Calculated properties

According to r2SCAN ΔSCF, a nearest-neighbor O_i–O_i pair in hafnium zirconium oxide (HfZrO4) (space group Pc, no. 7) (polar orthorhombic phase, Hf and Zr in alternate (001) planes, charge +2, on the O site with 2 Hf at 2.04 to 2.13 Å and 1 Zr at 2.17 Å and the O site with 2 Zr at 2.04 to 2.16 Å and 1 Hf at 2.13 Å, atom: Hf with 8 O at 2.01 to 2.69 Å, 2.1 Å from the defect) (remark: such values missed their lab check, which had only other elements; the frozen core may make Hf's shifts 10 to 20% too large) has a Hf 4f core-level binding energy shift from the defect-free crystal of 0.34 eV, an initial-state contribution to the Hf 4f core-level shift relative to the perfect crystal of 0.34 eV and a final-state term of the Hf 4f CLS (referenced to the defect-free bulk) of 0.00 eV.
At the PBEsol ΔSCF on r2SCAN geometries level, a Hf atom (bonded to 6 O at 1.99 to 2.24 Å and 1 Cl at 2.90 Å; bonded to the added Cl; 3.0 Å into the amorphous HfO2 from the electrode's outer plane) at Cl on N's site (in the electrode's outer plane) in a stack of amorphous HfO2 sandwiched between TiN(001) electrodes with 5.2 additional O atoms/nm² (remark: atoms' shifts narrowly missed their lab check; one small model of the interface; the stack has a lower, rebuilt form; includes a wider rearrangement of the stack; atoms move off their sites; the frozen core made Hf's shifts 21% too large in test molecules) shows a defect-induced shift in the Hf 4f binding energy of the same atom of 0.05 eV, a contribution of initial-state effects to the hafnium 4f XPS shift compared with the same atom without the defect of 0.04 eV and a core-hole screening contribution to the Hf 4f shift with respect to the same atom in the absence of the defect of 0.01 eV.
At the PBEsol ΔSCF on r2SCAN geometries level, a Rh_i center in monoclinic HfO2 (charge -1, atom: Hf with 7 O at 2.10 to 2.30 Å and 1 Rh at 2.71 Å, 2.7 Å from the defect) (remark: such values missed their lab check, which had only other elements; the frozen core may make Hf's shifts 10 to 20% too large) shows a Hf 4f core-level binding energy shift from the defect-free crystal of -0.70 eV.
At the r2SCAN ΔSCF on HSE06 geometries level, a Hf atom (bonded to 6 O at 1.91 to 2.27 Å; 2.2 Å into the amorphous HfO2 from the interface) in a stack of a-HfO2-coated a-Al2O3 (remark: atoms' shifts narrowly missed their lab check; one small model of the interface; the frozen core made Hf's shifts 21% too large in test molecules) shows a hafnium 4f binding energy minus its average over the interior of the amorphous HfO2 layer of -0.04 eV.
At the r2SCAN ΔSCF on HSE06 geometries level, a Hf atom (bonded to 7 O at 2.04 to 2.43 Å; 2.5 Å from the defect's centre; 0.7 Å into the monoclinic HfO2 from the interface) at interstitial H (charge +1; 0.4 Å into the amorphous SiO2 from the interface) in a stack of HfO2 (monoclinic, (001) orientation) on SiO2 (amorphous) (remark: atoms' shifts narrowly missed their lab check; one small model of the interface; the frozen core made Hf's shifts 21% too large in test molecules) shows a ΔE_B(Hf 4f) relative to the average inside defect-free monoclinic HfO2 of 0.85 eV.
At the r2SCAN ΔSCF on HSE06 geometries level, a Hf atom (bonded to 5 O at 1.94 to 2.32 Å and 1 Zr at 3.38 Å; 1.8 Å from the defect's centre; 1.5 Å into the orthorhombic Hf0.5Zr0.5O2 from the interface) at an O vacancy (charge -2; 1.8 Å into the orthorhombic Hf0.5Zr0.5O2 from the interface) in a stack of (100)-oriented orthorhombic Hf0.5Zr0.5O2 on amorphous SiO2 (remark: atoms' shifts narrowly missed their lab check; one small model of the interface; the alloy is an ordered stand-in; the frozen core made Hf's shifts 21% too large in test molecules) shows a defect-induced shift in the Hf 4f binding energy of the same atom of -1.91 eV.